Calculated properties

Task: estimate the r²SCAN result for trigonal MgZn2As2 in P-3m1.
Answer: lowest optical phonon at the zone centre (negative if imaginary) 75.03 cm⁻¹

Q: What does r²SCAN give for monoclinic Ag2Ga2SeSTe2 in C2 (biaxially strained by -0.5% in the (001) plane)?
A: The lowest optical phonon at the zone centre (negative if imaginary) is 23.47 cm⁻¹.

Task: estimate the GGA-PBEsol result for Mo2Ru4CuAl in R-3m.
Answer: lowest optical phonon at the zone centre (negative if imaginary) 111.5 cm⁻¹, resistivity from phonons at 300 K (in the basal plane) 39.06 μΩ cm, resistivity from phonons at 300 K (along c) 36.99 μΩ cm, electron-phonon coupling constant λ 0.305 and electrons' mean free path at 300 K 6.638 nm

Q: What does r2SCAN+D3(BJ) give for HfZr2Se3S3 in P1?
A: The lowest optical phonon at the zone centre (negative if imaginary) is 61.10 cm⁻¹.